First-principles data

1. Ag2GaSbTe4 (Fmm2): r2SCAN+rVV10 ratio of bulk to shear moduli (K/G) 2.97, longitudinal speed of sound 2.91 km/s, speed of sound (transverse waves) 1.40 km/s, Debye velocity 1.58 km/s, T_Debye 149 K, minimal lattice thermal conductivity (k_min) 0.32 W m⁻¹ K⁻¹
2. Zr2Ru5InSi2 (P4/mbm): r2SCAN meta-GGA ΔHf -0.68 eV/atom
3. C18H36Cl4N8O6Pt (P-1): r2SCAN meta-GGA r2SCAN band gap before spin-orbit correction 2.33 eV
4. Ca2NpN3 (C2/m): r2SCAN meta-GGA density of states at the Fermi energy 0.11 per eV per atom
5. K2SeBr2F4 (I4/mmm): r2SCAN+SOC valence-band spin splitting 0.00 meV, valence-band spin-splitting coefficient α 0.00 eV Å, conduction-band spin splitting 0.00 meV, coefficient α of the linear-in-k spin splitting in the conduction band 0.00 eV Å
6. Sr6Ga3O (Cmc21): r2SCAN meta-GGA partial DOS of Sr 4d states at EF per eV and Sr atom 0.26, partial DOS of Ga 4s states at EF per eV and Ga atom 0.016, partial DOS of Ga 4p states at EF per eV and Ga atom 0.49, partial DOS of O 2p states at EF per eV and O atom 0.020
7. GaTi4Te8 (F-43m): r2SCAN+rVV10 Ga 4s orbital occupancy per atom 1.2, occupied Ga 4s band center relative to the Fermi level -7.27 eV, Ga 4p orbital occupancy per atom 1.9, Ti 3d orbital occupancy per atom 2.8, occupied Ti 3d band center relative to the Fermi level -1.84 eV, Te 5s orbital occupancy per atom 1.8
8. Na6ZnF8 (Fm-3m): r2SCAN+SOC valence-band spin splitting 0.00 meV, valence-band spin-splitting coefficient α 0.00 eV Å, conduction-band spin splitting 0.00 meV, coefficient α of the linear-in-k spin splitting in the conduction band 0.00 eV Å
9. Na2MgSn2Se6 (C2/m): HSE06 hybrid DFT computed lowest direct bandgap 1.92 eV, computed SOC-corrected band gap 1.60 eV, computed Eg^dir (with SOC) 1.90 eV
10. Cr2RhB2 (Immm): r2SCAN meta-GGA cell volume per atom 10.4 Å³/atom
11. KAgIBr6 (P1): r2SCAN+rVV10 shortest Ag–Br bond length 2.53 Å, shortest I–Br bond length 2.69 Å, shortest K–Br bond length 3.18 Å
12. Ca3GeO4Cl2 (Pnma): r2SCAN meta-GGA formation energy relative to the convex hull 4 meV/atom, cohesive energy per atom 5.19 eV/atom, volumetric mass density 3.16 g/cm³
13. Tl4CeY3S8 (R-3m): r2SCAN+rVV10 density-of-states mass of conduction electrons 1.1 m_0, effective conduction band density of states (300 K) 3e+19 cm^-3, spacing of the two lowest conduction bands in the spin channel of the CBM 0.03 eV, ΔE from CBM to opposite-spin CBM 0.02 eV, density of states effective mass of holes 15 m_0, Nv at room temperature 1.5e+21 cm^-3
14. Rb2ThUN4 (P2/m): r2SCAN shifted to the HSE06 gap computed offset of the absorption onset above the band gap 0.31 eV, energy at which direct absorption first reaches 10 per micrometre 3.16 eV, direct optical absorption coefficient α at λ = 589 nm 0.00 per μm, theoretical maximum power conversion efficiency of a 0.5 μm thick solar cell from direct absorption 8.1 %
15. BaSmCuO2(BO3) (P4bm): HSE06 hybrid DFT (remark: 4f levels left out) computed lowest direct bandgap 3.72 eV
16. Rh4PdPt4 (I4/mmm): r2SCAN meta-GGA on-site magnetic moment m_Rh 0.98 μB, on-site magnetic moment m_Pd 0.43 μB, on-site magnetic moment m_Pt 0.37 μB
17. Rb6Ge2O7 (P21/c): r2SCAN meta-GGA hydrostatic pressure coefficient of the energy gap 107 meV/GPa, computed slope of Eg versus the natural logarithm of volume -3.99 eV, computed volume deformation potential of the minimum direct band gap -3.99 eV, modulus of hydrostatic compression 37.3 GPa
18. CH2N4O (P41212): HSE06 hybrid DFT computed lowest direct bandgap 5.94 eV, computed SOC-corrected band gap 5.94 eV
19. Ca6BiSb3 (Cmc21): r2SCAN+rVV10 volumetric mass density 3.78 g/cm³
20. Ti(H2PO4)(PO4) (P21/c): r2SCAN+rVV10 formation energy relative to the convex hull 9 meV/atom, cohesive energy per atom 5.38 eV/atom, volumetric mass density 2.67 g/cm³; vs expt.: Ti(H2PO4)(PO4) (γ): density 2.6 g/cm³
21. Ba2Au6ZnAl (R-3m): r2SCAN meta-GGA plasma frequency 4.08 eV, RMS Fermi velocity 6.41 ×10⁵ m/s, electrical resistivity times electron MFP 20.1 ×10⁻¹⁶ Ω m², ωp,min 3.26 eV, largest principal plasma frequency 4.43 eV, ρλ product along the best axis 17.2 ×10⁻¹⁶ Ω m²
22. NaLiThS3 (P21/m): HSE06 hybrid DFT computed Eg 3.28 eV
23. FrRbHgF4 (I4mm): r2SCAN shifted to the HSE06 gap long-wavelength refractive index 1.59, ε_inf 2.52, index of refraction at 589 nm 1.61, long-wavelength birefringence 0.004, birefringence at 589 nm 0.002, Abbe number (νd) 42
24. BaAmO3 (C2/c): r2SCAN meta-GGA ΔHf -3.08 eV/atom; vs expt.: BaAmO3 (Pm-3m): formation enthalpy -1544.6 kJ/mol, or -3.2017 eV/atom (298.15 K)